Compound  Space group  System  Method  Volume [Å³/atom]
Sc2Al3SiGe  P-1  +3% biaxial strain in the (001) plane  r2SCAN  18.0
Mo3 S5 Se1  R3, #146  -  rev-vdW-DF2  18.6
Co1 Mo4 Rh1  F4̄3m, #216  -  HSE06  15.5
V2AlC MAX phase  P63/mmc  -2.4% biaxial strain in the (11-20) plane  PBEsol  11.3